Simulation summary

| formula | symmetry | theory | remark | top zone-centre optical mode [cm-1] |
|---|---|---|---|---|
| trigonal PdNiSeTe | P3m1, trigonal | PET-OMat-S (machine-learned potential) | without LO-TO splitting | 192 |
| monoclinic ordered Rb$_{0.5}$K$_{0.5}$LaTe$_2$ | C2/m, monoclinic | GGA-PBE | without LO-TO splitting | 139 |
| trigonal NiCuAl$_3$ | P3m1, trigonal | MACE-MPA-0 (machine-learned potential) | without LO-TO splitting | 363 |
| monoclinic Zr$_2$NiZnAl$_2$ | C2/m, monoclinic | PET-OMat-S (machine-learned potential) | without LO-TO splitting | 363 |